Computed values

When interstitial H in Ta4N5 [I4/m] is calculated with r2SCAN, the binding energy (BE) of one additional H atom is -1.21 eV, the partial atomic volume of a single added H atom is 1.7 Å³ and the change in total magnetic moment of the cell on adding one H atom is 0.00 Bohr magnetons. When the (101̄1) surface of CsK₂ intermetallic [P6₃/mmc, No. 194] is calculated with r2SCAN+rVV10, the surface formation energy is 0.13 J m-2. We ran r2SCAN on the (1 1 2) surface of CuHfSiAs [P4/nmm, No. 129] (remark: on (112), with the saddle 0.59 eV below the gas) and found that its r²SCAN barrier height Eb for dissociative chemisorption of gaseous H₂O is 0.00 eV. We ran HSE06+D3 on cinnabar HgTe and found that its E_form is -0.18 eV/atom. Measurements on HgTe (F-43m) find a formation enthalpy of -7.6 kcal/mol (298 K). When the (1 3 1) surface of yttrium gallium selenide Y₆GaSe₅ [C2/m, No. 12] is calculated with r2SCAN+rVV10, the workfunction is 2.84 eV. When Al₁₆Ga₈In₇CoO₄₈ [C2, No. 5] is calculated with r2SCANh, the E_form is -2.52 eV/atom. When W2O5 [Cmmm] is calculated with HSE06, the theoretical energy band gap is 0.00 eV. We ran r2SCAN, with the LDA for the positron, unrelaxed on the erbium platinum silicide ErPt₂Si₂ [I4/mmm, No. 139] (vacancy: Pt) (remark: may be much too long) and found that its V_Pt positron lifetime is 222 ps. We ran r2SCAN+rVV10 on the bismuth telluride BiTe₂ [C2/m, No. 12] (remark: without spin-orbit coupling) and found that its theoretical energy band gap is 0.49 eV. When the neutral In vacancy in Li₂AgIn intermetallic [F4̄3m, No. 216] (In-rich growth conditions) is calculated with r2SCAN, the formation enthalpy is 1.38 eV. When the (2 0 1̄) surface of In₃PTe₃ [Cm, No. 8] is calculated with r2SCAN, the surface formation energy is 0.41 J m-2. We ran a hydrogen-like model (on r2SCAN's band mass) on a Si-on-Al substitution in aluminum bismuth arsenide Al₂BiAs [I4̄2d, No. 122] (remark: a hydrogen-like estimate) and found that its HSE06 donor ionization energy is 0.01 eV and its HSE06 energy separation between the deepest defect level and the nearest band edge is 0.01 eV. When the (100) surface of MgCd3Te4 [P-43m] is calculated with r2SCAN (remark: on (100), nearest to Cd and Te), the r²SCAN barrier height Eb for dissociative chemisorption of gaseous H₂ is 1.457 eV, the final-state energy for H₂ dissociation onto adjacent sites (r2SCAN) is 1.07 eV and the r2SCAN transition-state energy for H₂ dissociation is 1.46 eV. We ran r2SCANh on hexagonal ZnSe and found that its E_form is -0.90 eV/atom. In the lab, ZnSe (F-43m) shows a formation enthalpy of -38 kcal/mol (298 K). We ran HSE06 on Sr3Ta5O15 [P4/mbm] and found that its E_form is -3.06 eV/atom. We ran r2SCAN on the (0 1 1) surface of Ni₆Sr₃As₄P₂ [Immm, No. 71] (remark: on (011), N next to Sr, H to P and Sr) and found that its NH₃ dissociation barrier relative to the adsorbed molecule at the r2SCAN level is 1.26 eV, its r²SCAN barrier height Eb for dissociative chemisorption of gaseous NH₃ is 0.51 eV and its r2SCAN transition-state energy for NH₃ dissociation is 0.508 eV. When the (1 3 1) surface of MgZr₈ intermetallic [Cmcm, No. 63] is calculated with PBEsol, the surface formation energy is 1.83 J m-2. We ran r2SCAN on the (123̄2) surface of lanthanum bismuth oxide LaBiO₃ [R3c, No. 161] and found that its surface formation energy is 0.73 J m-2. When BaGeF₆ [R3̄m, No. 166] is calculated with HSE06, the theoretical smallest valence-to-conduction band separation at the same k-point is 8.56 eV. When Gd₂SiO₅ [P2₁/c, No. 14] is calculated with r2SCAN+rVV10 (remark: the magnetic order is undecided), the net spin moment is 0.00 Bohr magnetons per atom. When InZnAsSe [R3m, No. 160] is calculated with HSE06 with spin-orbit coupling, the theoretical energy band gap is 0.89 eV. When the (101̄0) surface of Ti₃Ir₂In₃ intermetallic [P6̄2m, No. 189] is calculated with r2SCAN, the workfunction is 4.24 eV. When GeSeS [P2₁/c, No. 14] is calculated with the study of doping limits (r2SCAN+rVV10, against HSE06's band edges), the n-type Fermi-level pinning position below the conduction band edge is -0.23 eV, the p-type doping limit above the VBM is -0.05 eV and the minimum of the electron and hole doping limits is -0.23 eV. When BiCuPdS3 [P212121] is calculated with r2SCAN+rVV10, the V/N is 20.0 Å³ per atom. When hexagonal Mg₃BN₃ is calculated with HSE06 with spin-orbit coupling where it matters, at 300 K, the density of states effective mass for electrons mde with the HSE06 hybrid functional is 0.36 m_e. We ran HSE06 on ordered AgIn₀.₅Ga₀.₅O₂ [P2/m, No. 10] and found that its E_form is -1.15 eV/atom. When Hf₇Ba₁₆GeO₃₂ [P4/mmm, No. 123] is calculated with r2SCAN, the bulk modulus B0 is 117 GPa. We ran r2SCAN on the (1 0 1) surface of ThCu₄Zn₂ intermetallic [I4/mmm, No. 139] and found that its surface formation energy is 1.59 J m-2. We ran r2SCAN on GaAgGe₂Se₆ [Cc, No. 9] and found that its V/N is 27.3 Å³ per atom. When the nickel titanium oxide Ni₂TiO₄ [Fd3̄m, No. 227] is calculated with r2SCAN (remark: with most of the surface rearranged), the elongation of the equilibrium crystal habit is 1, the flatness of the equilibrium crystal shape is 1, the Wulff-shape surface energy Σγ_hkl A_hkl/ΣA_hkl is 1.519 J m-2, the formation energy E_f of 5 nm NPs is -1.977 eV/atom and the sphericity of the equilibrium crystal shape is 0.94. When Mn₅Al intermetallic [Cmmm, No. 65] is calculated with r2SCAN (remark: the magnetic order is undecided), the largest local moment is 3.70 Bohr magnetons, the net magnetization is 0.28 T and the unsigned degree of spin polarisation at EF is 12 %. When the zirconium aluminum nitride Zr₁₀Al₆N [P3̄1m, No. 162] (spin-paired calculation) is calculated with r2SCAN, the E_form is -0.16 eV/atom.